Simulation summary

| crystal | symmetry | functional | bulk modulus [GPa] |
|---|---|---|---|
| AlIn2YN4 | Cmmm | DFT (PBEsol) | 188 |